DFT results

Crystal, Space group, Case, Theory, Remark, Result
Co2NiCu2, I4mm, -, DFT (PBEsol), -, E_f 0.11 eV/atom
L12 AuCu3, Pm-3m, "Sb substituting for Au, 1 in 8", DFT (PBEsol), doubtful, substitution energy E_sub 0.63 eV
VOs, Pm-3m, "Vac_V[0], calculated in a cell of 32 atoms", DFT (PBEsol), -, electronic DOS in a window of about ±0.4 eV centered on the Fermi energy 1.068 states/eV per atom
Ti6V7, R-3m, "Vac_Ti[0] (15-fold site), V-rich limit, 52-atom supercell", DFT (PBEsol), -, formation enthalpy 3.41 eV
Heusler HfPd2Al (110), -, 6.7 Å thick film, DFT (PBEsol), -, E_vac − E_F 4.06 eV
Zr3Ir2NiZnAl2, Amm2, "(010) surface, 12.2 Å film", DFT (PBEsol), -, E_vac − E_F 4.14 eV
ordered Rb1.5K0.5NaBi, P3m1, "Se_Bi (site 1 of 2), on 1 of 8 sublattice sites", DFT-LDA, doubtful, net spin magnetization integrated over the cell 0.000 μB; largest on-site spin moment 0.000 μB
CoNi3, P-6m2, "(11-20) surface, 4.9 Å film", HSEsol, "doubtful: the cells may be in different spin or electronic states, so their differences needn't come from the stated change", magnetic moment 1.14 μB per atom
Ti2PdCu2, P4/nmm, "Ti_Pd[0], 40-atom simulation cell, with respect to the elemental phases", PET-OMat-S (machine-learned potential), -, formation enthalpy 1.68 eV
ordered HfS1.5Se0.5, -, 2D slab, TASK, -, VBM depth below vacuum 6.53 eV
Ti10CuSb5, C2, "O_i[0], calculated in a cell of 32 atoms", optPBE-vdW, -, electronic DOS in a window of about ±0.4 eV centered on the Fermi energy 0.899 states/eV per atom
CeRh2Ge2, I4/mmm, -, DFT (PBEsol), doubtful, magnetic moment 0.12 μB per atom
CuAuO2, I4122, "Pb_Au, on 1 of 8 sublattice sites", MS-B86bl, -, electronic DOS in a window of about ±0.4 eV centered on the Fermi energy 0.432 states/eV per atom
In7GaP7Sb, Cm, "neutral Sb-on-P antisite (site 5 of 7), 32-atom cell, from the pure elements", r2SCAN+D4, doubtful: it includes the strain energy of another functional's geometry, formation enthalpy 0.76 eV
Rb2TeSe2, Cc, "V_Rb[0] (7-fold site), calculated in a cell of 30 atoms", DD-PBE0, doubtful, net spin magnetization integrated over the cell 1 μB
Na3WO3F3, R3, -, PET-MAD-S 1.6 (machine-learned potential), -, Voigt–Reuss–Hill shear modulus 27.83 GPa; VRH Young's modulus 70.77 GPa; elastic constant C11 96.50 GPa; elastic constant C12 38.45 GPa; elastic constant C13 31.90 GPa; elastic constant C33 72.87 GPa
Fe2PtNi, I-4m2, -, PBEsol+DMFT, -, largest long-lived d-shell local moment in the paramagnetic state 2.281 μB; instantaneous d-shell moment (maximum over sites) 2.626 μB
La2Si2O7 (110), C2/m, 11.4 Å thick film, SevenNet-l3i5+D3(BJ) (machine-learned potential), -, surface formation energy 0.92 J m-2
Hf4SnC2Bi, P-6m2, "Bi_Sn[0], calculated in a cell of 32 atoms", DFT (r2SCAN), -, electronic DOS in a window of about ±0.4 eV centered on the Fermi energy 0.392 states/eV per atom
CaZrF6, Cmme, "neutral Ca vacancy, 32-atom cell", hybrid DFT (HSE06), -, calculated largest gap near E_F 5.405 eV; calculated occupied-unoccupied gap 2.853 eV; net spin magnetization integrated over the cell 2 μB; largest on-site spin moment 0.486 μB
SrMg2As2, P-3m1, "(10-11) surface, 16.9 Å film", HISS, -, electron affinity χ 2.00 eV
YHOSe (010), P21/m, 9.9 Å thick film, hybrid DFT (HSE06), -, film thickness (nucleus to nucleus) 9.442 Å; separation of the closest pair of atoms 0.960 Å
3R-CuInO2, -, "Zn_In, on 1 of 7 sublattice sites", DFT (r2SCAN), -, net spin magnetization integrated over the cell 1 μB; largest on-site spin moment 0.138 μB
HgInPSe (11-20), R3m, 6.3 Å thick film, BEEF-vdW, -, VBM depth below vacuum 5.62 eV
SrZrO3 (001), C2/c, 11.1 Å thick film, hybrid DFT (HSE06), -, surface formation energy 0.98 J m-2
Zr2Co2Sn, Cmmm, -, rev-vdW-DF2, -, electronic DOS in a window of about ±0.2 eV centered on the Fermi energy 0.834 states/eV per atom
ScVB4 (11-20), P6/mmm, 6.0 Å thick film, HSE12, doubtful: it includes the strain energy of another functional's geometry, surface formation energy 3.53 J m-2
InSiO3 (11-20), P-31m, 4.8 Å thick film, DFT-LDA, doubtful: it includes the strain energy of another functional's geometry, surface formation energy 1.17 J m-2
Mo5S6Se4, Cm, -, r2SCAN+D3(BJ)-ATM, -, harmonic average of the effective mass of holes over crystal directions 0.805 m_0
ordered BaCd0.5Zn0.5OS (11-20), P3m1, 4.1 Å thick film, DFT (r2SCAN), -, VBM depth below vacuum 4.50 eV
Ca2Mn2P2N (010), C2/m, 5.5 Å thick film, PBEsol+DMFT, -, largest long-lived d-shell local moment in the paramagnetic state 2.315 μB; instantaneous d-shell moment (maximum over sites) 2.822 μB
Ni6SnSe2 (100), I4mm, 3.6 Å thick film, r2SCAN+rVV10, -, electronic DOS in a window of about ±0.2 eV centered on the Fermi energy 1.119 states/eV per atom